Crystal; Case; Method; Remark; Relative energy with respect to the wurtzite film [meV per formula unit]
AlN, layered hexagonal, buckling suppressed by constraint, cation-site dopants Zn (16.7%) and Zr (16.7%); epitaxially strained to the (0001) plane of the wurtzite phase at +3% biaxial strain, single Al32Zn8Zr8N48 SQS; r2SCAN; not checked against measurements; 157.8